With r2SCAN + harmonic transition-state theory, we obtain for an O-vacancy defect near the HfO2(100) (orthorhombic)/SiO2 (amorphous) interface (5.8 Å into the orthorhombic HfO2 from interface 1, total charge +1, reaction: H in the O vacancy → the vacancy + H on a nearby anion) (remark: one path at one site in one model; only H's modes are counted, with one too many at the saddle; no tunnelling; not checked against measurements) a ratio of forward rate constants for H and D, k_f(H)/k_f(D), at 125 °C of 0.7 and a ratio of forward rate constants for H and D, k_f(H)/k_f(D), at 400 °C of 0.8. With GGA-PBEsol, we obtain for an O substitutional on Te in zinc telluride ZnTe (uncharged defect, oxygen relaxed away from the ideal site) an interatomic distance from O to each of its 3 nearest Zn among the neighbours of O and of its original site of 1.95 angstrom, an O–Zn stretching force constant for the 3 nearest Zn atoms among the neighbors of O and of its initial site of 6.2 eV/Å², a 4th shortest O···Zn contact distance among Zn atoms adjacent to O or to its initial position of 3.65 angstrom and a k_stretch(O–Zn) for the 4th closest Zn to O among those adjacent to it or to its initial site of -0.4 eV/Å². With PBEsol on HSE06 geometries, we obtain for the model's 2 O atoms bonded to two Al in the amorphous Al2O3 in a stack of all-amorphous Al2O3-on-InGa3Zn2O8 stack (remark: atoms' shifts narrowly missed their lab check; one small model of the interface) a mean initial-state O 1s BE shift vs. the mean line inside the a-Al2O3 of -1.04 eV, a lowest initial-state contribution to the oxygen 1s chemical shift from the mean peak position inside the amorphous Al2O3 of -1.08 eV and a highest initial-state contribution to the oxygen 1s binding-energy shift relative to the mean line inside the a-Al2O3 of -1.00 eV. Calculations on the decomposition (CH3)2NNH2* → N(CH3)2* + NH2* at 1.9 (EtCp) nm⁻² precoverage on Rh(111) (A = 1.57 nm²) with harmonic transition-state theory on RPBE//rev-vdW-DF2 (remark: any barrier to entering the layer is left out; may be too fast, as any rise to the separated fragments isn't counted) yield a log10(reaction probability per collision from the gas) at 300 °C, site blocking by the layer ignored of -7.4.